Computed values

At the DFT-LDA level, a neutral tin-site vacancy in SnSi$_{9}$ (space group I$\bar{4}$, No. 82) (40-atom simulation cell, Sn-rich chemical potentials) (remark: doubtful: it includes the strain energy of another functional's geometry) shows a formation energy of 3.91 eV.
According to GGA-PBEsol, a neutral La-on-Nb antisite in LaNb2Al4 (space group I4/mmm) (28-atom cell, from the pure elements) has a formation energy of 1.16 eV.
According to rVV10, neutral selenium on the tellurium site (site 3 of 6) in Bi$_{4}$Sb$_{2}$Se$_{3}$Te$_{6}$ (space group P3m1, No. 156) (60-atom supercell, elemental reference states) has a formation energy of -0.10 eV.
According to PET-MAD-S 1.6 (machine-learned potential), a neutral gold-site vacancy (2-fold site) in AuTeH (space group P$\bar{1}$, No. 2) (36-atom supercell, elemental reference states) (remark: doubtful: it includes the strain energy of another functional's geometry) has a formation energy of 0.84 eV.
According to r2SCAN meta-GGA, a neutral sulfur-site vacancy (5-fold site) in K$_{2}$CaSn$_{2}$S$_{4}$ (space group C2/m, No. 12) (27-atom supercell, elemental reference states) has a formation energy of 2.95 eV.
According to DFT-LDA, a neutral arsenic-site vacancy (site 4 of 5) in As$_{5}$Te$_{7}$I (space group P1, No. 1) (26-atom supercell, elemental reference states) (remark: doubtful: it includes the strain energy of another functional's geometry) has a formation energy of 1.92 eV.
According to r²SCAN+D3(BJ)+SOC, a neutral barium-site vacancy in BaScB$_{2}$O$_{6}$ (space group R$\bar{3}$, No. 148) (40-atom supercell, elemental reference states) has a formation energy of 11.66 eV.
At the r²SCAN+rVV10 level, a neutral ruthenium-site vacancy in TaRuCoGa (space group F$\bar{4}$3m, No. 216) (32-atom supercell, elemental reference states) (remark: doubtful: it includes the strain energy of another functional's geometry) shows a formation energy of 2.09 eV.
At the SG4 level, a neutral fluorine interstitial in Pb$_{8}$S$_{3}$Se$_{3}$Te$_{2}$ (space group Pm, No. 6) (32-atom supercell, elemental reference states) (remark: doubtful: it includes the strain energy of another functional's geometry) shows a formation energy of -1.94 eV.
According to GGA-PBEsol, a neutral strontium-site vacancy (16-fold site) in Sr$_{5}$Al$_{5}$Sn (space group P$\bar{6}$m2, No. 187) (44-atom supercell, elemental reference states) has a formation energy of 1.77 eV.
According to BEEF-vdW, a neutral iron-site vacancy (site 4 of 5) in Fe$_{14}$AlSi (space group P4/mmm, No. 123) (32-atom supercell, elemental reference states) (remark: doubtful: it includes the strain energy of another functional's geometry) has a formation energy of 2.15 eV.
At the HSE06+D3(BJ) level, a neutral Cu interstitial in CuSO3 (space group C2/m) (30-atom cell, from the pure elements) (remark: doubtful: it includes the strain energy of another functional's geometry) shows a formation energy of 1.65 eV.